DFT results

- hydroxylated monoclinic HfO2(-111), with 2.3 terminal OH and 2.3 bridging OH per nm², reacted SiMe3Cl (split into C3H9Si (on O) and Cl (on Hf)), coverage 0.76 per nm²: r2SCAN on r2SCAN+rVV10 geometries (remark: other products may be lower) adsorbate-induced vacuum level shift relative to the adsorbate-free surface -0.33 eV
- bare α-Al2O3(0001), intact adsorbed ZrCl4, coverage 0.73 per nm²: r2SCAN on r2SCAN+rVV10 geometries adsorbate-induced vacuum level shift relative to the adsorbate-free surface 0.50 eV
- dehydrated a-SiO$_{2}$ (strained, exposed Si sites, 1.4 free OH nm⁻²), reacted acetic acid (split into C2H3O2 (on Si) and H (on O)), θ = 0.69 nm⁻²: r2SCAN on r2SCAN+rVV10 geometries (remark: one small patch, and a learned potential made the glass; the surface is metastable, as it has a lower form; other products may be lower) adsorbate-induced vacuum level shift relative to the adsorbate-free surface -0.50 eV
- Cl-terminated Si(100)-(2×1) (one Cl per dimer atom), reacted XeF2 (split into Xe (with no bond to the surface) and 2 × F (on Si)), θ = 0.85 nm⁻²: r2SCAN on r2SCAN+rVV10 geometries (remark: other products may be lower) adsorbate-induced vacuum level shift relative to the adsorbate-free surface -0.03 eV
- β-Si3N4(10-10) with 4.5 NH2 and 4.5 NH per nm², adsorbed product of the step N-H* + Hf(NMe2)4 → N-Hf(NMe2)3* + HNMe2, coverage 0.76 per nm²: r2SCAN on r2SCAN+rVV10 geometries (remark: the product may have lower forms) adsorbate-induced vacuum level shift relative to the adsorbate-free surface 0.27 eV